TaMoS3Te [P3m1] by HSE06+D3(BJ) → lowest ω_opt(Γ) (< 0 if imaginary) 31.73 cm⁻¹
V4SnO2Se [P-6m2] by PBEsol → lowest ω_opt(Γ) (< 0 if imaginary) 74.56 cm⁻¹
TiRuAl2 [F-43m] by PET-OMAD-S (machine-learned potential) → lowest ω_opt(Γ) (< 0 if imaginary) 162.6 cm⁻¹
Hg3Sn2Se4Te [R3m] by PET-OMAD-S (machine-learned potential) → lowest ω_opt(Γ) (< 0 if imaginary) -25.29 cm⁻¹
MgHfRhGa [F-43m] by PBEsol → lowest ω_opt(Γ) (< 0 if imaginary) 103.3 cm⁻¹
AgPS [Pnma], (001) in-plane biaxial strain of +1.2% by PET-OMAD-S (machine-learned potential) → lowest ω_opt(Γ) (< 0 if imaginary) 22.57 cm⁻¹
Ru [R-3m] by GFN1-xTB (tight binding) → lowest ω_opt(Γ) (< 0 if imaginary) 105.2 cm⁻¹
Hg7Se6Te [R3m], at 1 GPa by Stillinger-Weber (force field) → lowest ω_opt(Γ) (< 0 if imaginary) 18.14 cm⁻¹
W2AlGaS8 [Cm], sheared by +6.75% between the [010] and [100] axes by PBEsol → lowest ω_opt(Γ) (< 0 if imaginary) 86.39 cm⁻¹
Na2SnGeBr6 [R3] by MACE-MPA-0+D3(BJ) (machine-learned potential) → lowest ω_opt(Γ) (< 0 if imaginary) 30.37 cm⁻¹
Ge3Si3C2 [Pmm2] by HSE06 → lowest ω_opt(Γ) (< 0 if imaginary) 93.98 cm⁻¹
Ta3Nb2W [Cmmm] by PET-MAD-S 1.6 (machine-learned potential) → lowest ω_opt(Γ) (< 0 if imaginary) 75.80 cm⁻¹
Ca2HfVSb4 [P2/m] by HSE06 → lowest ω_opt(Γ) (< 0 if imaginary) -87.51 cm⁻¹
BaAgBi [P63/mmc] by r2SCAN → lowest ω_opt(Γ) (< 0 if imaginary) 40.40 cm⁻¹
epsilon-TaN [P-62m] by PET-MAD-S 1.6 (machine-learned potential) → lowest ω_opt(Γ) (< 0 if imaginary) 162.8 cm⁻¹
rhombohedral BiFeO3 [R3c], -2% biaxial strain in the (0001) plane by PBEsol → lowest ω_opt(Γ) (< 0 if imaginary) 96.17 cm⁻¹
SrCaSb [I4/mmm], at 6 GPa by vdW-DF-C09 → lowest ω_opt(Γ) (< 0 if imaginary) 65.88 cm⁻¹
Ga3AlAs2Sb2 [P3m1], (11-20) in-plane biaxial strain of -1% by optPBE-vdW → lowest ω_opt(Γ) (< 0 if imaginary) 34.78 cm⁻¹
RuAsSe [P21/c], on the lattice of FeAsSe by r2SCAN → lowest ω_opt(Γ) (< 0 if imaginary) 126.0 cm⁻¹
Na3AsS4 [Pmn21] by PET-OMAD-S+D3(BJ) (machine-learned potential) → lowest ω_opt(Γ) (< 0 if imaginary) 27.70 cm⁻¹
CuPt [P4/nmm] by r2SCAN → lowest ω_opt(Γ) (< 0 if imaginary) 86.59 cm⁻¹
HfNbSnC [P-3m1] by PBEsol → lowest ω_opt(Γ) (< 0 if imaginary) 64.77 cm⁻¹, phonon-limited in-plane resistivity ρ_ab at room temperature 13.08 μΩ cm, phonon resistivity ρ_ph parallel to c at room temperature 56.11 μΩ cm, electron-phonon interaction constant lambda 0.353, 300 K electron mean free path 9.275 nm
Cu2SiO3 [Imm2] by PBEsol → lowest ω_opt(Γ) (< 0 if imaginary) -88.60 cm⁻¹
Li5AgCu4 [Cmmm], -2.25% uniaxial strain along [100], other dimensions held by MACE-MPA-0 (machine-learned potential) → lowest ω_opt(Γ) (< 0 if imaginary) 62.61 cm⁻¹